Computed values

Calculations on the band of the bend of OH bonded to Si (mixed with the motion of the slab's own bonds; the 3rd highest in wavenumber of 3 such; one mode per cell) at the reacting site before the step O-H* + SiMe3(OEt) → O-SiMe2(OEt)* + CH4 on amorphous SiO₂ slab bearing 4.1 OH per square nanometer of surface (1.5 nm² surface cell) with rev-vdW-DF2 (remark: such values missed their lab check in r2SCAN+rVV10; one small patch, and a learned potential made the glass; less sure, as it couples to atoms that were held) yield a harmonic frequency of 818 cm-1.